Calculated properties

Formula, Symmetry, System, Theory, ΔEf [eV]
ordered Ga0.8Al0.2As, "I-4m2, tetragonal", "neutral Ga_Al defect, 50-atom simulation cell, with respect to the elemental phases", r²SCAN, 0.3